clean Al(100) surface after addition of 12.6 F/nm², recoil ejection of AlF from the surface, kick along the outward normal to the group AlF as a whole with ligands that it shared with its neighbours, which has 5 Al-F, 2 Al-Al and 1 F-Al bonds to the surface and whose Al lies 1.16 Å below the highest atom, 1.27 nm² cell at 0 K, one trajectory after a recoil of 13.35 eV; r2SCAN molecular dynamics; surface-normal KE of AlF at 7.27 fs: 10.88 eV; surface-normal KE of AlF at 15.98 fs: 7.10 eV; surface-normal KE of AlF at 24.77 fs: 5.67 eV; surface-normal KE of AlF at 36.08 fs: 4.78 eV; surface-normal KE of AlF at 47.72 fs: 4.31 eV; surface-normal KE of AlF at 59.19 fs: 3.87 eV